Compound & Space group & Method & Remark & Result \\
\hline
Ba3Tb8C4Cl14 & P-3 & r2SCAN+rVV10 & 4f levels left out & calculated band-gap energy 1.11 eV \\
NbVSi & Pnma & the RPA on formation and cohesion (on PBEsol's orbitals) & - & formation energy from exact exchange plus RPA correlation (EXX+RPA) -0.66 eV/atom \\
UMn2P2 & I4/mmm & r²SCAN & - & maximum local moment m_max 2.94 μ_B; μ_0M_s 0.00 T; unsigned degree of spin polarisation at EF 0.0 %; magnetic energy difference ΔE = E_other − EFM (lowest-energy other order) -20 meV per magnetic atom \\
Fe2AlB2 & Cmmm & GGA-PBE & - & heat of formation -0.40 eV/atom \\